Sc4IrPt2 (R-3m)
functional: r2SCAN meta-GGA
crystallographic density Dx: 9.43 g/cm^3
energy relative to competing phases: -17 meV atom⁻¹
crystal binding energy relative to isolated atoms: 6.09 eV per atom
D(EF): 0.37 per eV per atom

WRh2O6 (P4_2/mnm), aluminum interstitial defect
functional: DFT (PBEsol)
Al–host binding energy for a single guest atom: 1.78 eV
insertion voltage for a single Al atom: 0.59 V
change in cell volume induced by one extra aluminum atom: 11.5 Å3
change in the cell's net magnetic moment due to a single aluminum interstitial: 0.00 Bohr magnetons

Pb8Zr7VO24 (Pm-3m)
functional: r2SCANh
volume per atom: 14.0 Å³ per atom

Pt3Cs2Se4 (Fmmm)
functional: HSE06 hybrid DFT
calculated direct gap Eg^dir: 2.31 eV
bandgap calculated with spin–orbit coupling (SOC): 2.14 eV

ZnCs2Br4 (Pnma)
functional: r2SCAN+rVV10
crystallographic density Dx: 4.20 g/cm^3
energy relative to competing phases: -18 meV atom⁻¹
crystal binding energy relative to isolated atoms: 2.99 eV per atom

Sn2AuNi (P-3m1), (10-10) surface plane, spin polarisation off
functional: r2SCAN meta-GGA
work function φ: 4.48 eV

As4Se3 (Pnma), interstitial Li
functional: r2SCAN+rVV10, against HSE06's band edges
remark: relaxed again to a volume 10% larger than its try's
EC − ED: 0.63 eV
energy of the defect's acceptor level (E_VBM = 0): 1.78 eV
trap depth of the deepest defect level, relative to the nearest band edge: 0.63 eV

ZnTmCsSe3 (Cmcm)
functional: HSE06 hybrid DFT
remark: 4f levels left out
calculated direct gap Eg^dir: 3.16 eV
bandgap calculated with spin–orbit coupling (SOC): 2.96 eV

MoTiCu6Se8 (P-42m)
functional: r2SCAN meta-GGA
shear modulus G: 24 GPa
Young's modulus: 59 GPa

Pd7Se2 (P21/c)
functional: RPBE
RPBE-calculated hydrogen adsorption energy ΔE_H*: -0.44 eV

PbGeS2 (Pmc2_1), (010) surface plane
functional: r2SCAN+rVV10
E_surf: 0.50 J m⁻²

α-Al2O3 (R-3c), interstitial H
functional: r2SCAN meta-GGA
H–host binding energy for a single guest atom: -3.68 eV
change in cell volume induced by one extra hydrogen atom: 2.6 Å3
change in the cell's net magnetic moment due to a single hydrogen interstitial: 1 Bohr magnetons

Sm11Y5O24 (P1)
functional: r2SCAN meta-GGA
bulk modulus: 144 GPa

SnGaSrH (P3m1), (11-20) surface plane
functional: r2SCAN+rVV10
E_surf: 0.91 J m⁻²

ordered Mg0.2Zn0.8Ag (P4/mmm)
functional: r2SCAN meta-GGA
net magnetization: 0.00 μB per atom

CdBiAs (P3m1)
functional: r2SCAN+rVV10
bulk modulus: 50 GPa

BaZrAs2O8 (C2/m)
functional: HSE06 hybrid DFT
calculated direct gap Eg^dir: 5.81 eV
bandgap calculated with spin–orbit coupling (SOC): 5.81 eV
crystallographic density Dx: 4.30 g/cm^3
energy relative to competing phases: -7 meV atom⁻¹

Ga27As26N (F-43m)
functional: HSE06 hybrid DFT
formation energy: -0.42 eV per atom

NbCoO4 (C2/m)
functional: an optimally tuned hybrid with spin-orbit coupling
calculated band gap: 1.64 eV

NiCu3O6 (Cmmm), (221) surface plane
functional: r2SCAN meta-GGA
E_surf: 0.96 J m⁻²

ZnZr2N (Cmcm), (150) surface plane
functional: RPBE
RPBE-calculated hydrogen adsorption energy ΔE_H*: -0.63 eV
OH adsorption energy (RPBE): -1.554 eV
RPBE adsorption energy difference ΔE_H − ΔE_OH: 0.93 eV

V4Ba3O13 (C2/c)
functional: r2SCAN+U
shear modulus G: 15 GPa
Young's modulus: 41 GPa

cubic SnRb2I6
functional: r2SCAN meta-GGA
net magnetization: 0.00 μB per atom

MnSiO3 (C2/c), (010) surface
functional: r2SCAN meta-GGA
E_surf: 0.88 J m⁻²

Ga3BN4 (Cm)
functional: HSE06 hybrid DFT
calculated direct gap Eg^dir: 3.64 eV

AlSiCN (P3m1)
functional: HSE06 hybrid DFT
remark: without LO-TO splitting
maximum zone-center phonon frequency (no LO-TO splitting): 814 cm-1

Nb5Si3 (P63/mcm), interstitial H
functional: r2SCAN meta-GGA
H–host binding energy for a single guest atom: 0.74 eV
change in cell volume induced by one extra hydrogen atom: -0.3 Å3
change in the cell's net magnetic moment due to a single hydrogen interstitial: 0.00 Bohr magnetons

Ni3B (Pnma)
functional: DFT (PBEsol)
shear modulus G: 90 GPa
Young's modulus: 242 GPa

K2PdBr4 (P4/mmm), (101) surface
functional: r2SCAN+rVV10
E_surf: 0.25 J m⁻²

TiSrTeO6 (P312)
functional: r2SCAN meta-GGA
bulk modulus: 103 GPa

AgMg2InSe4 (Pmn21)
functional: HSE06 hybrid DFT
calculated band gap: 2.24 eV

ErAsTe (Pnma), (101) surface plane
functional: RPBE
RPBE-calculated oxygen adsorption energy ΔE_O*: -0.35 eV
CO adsorption energy (RPBE): -0.39 eV
RPBE adsorption energy difference ΔE_O − ΔE_CO: 0.04 eV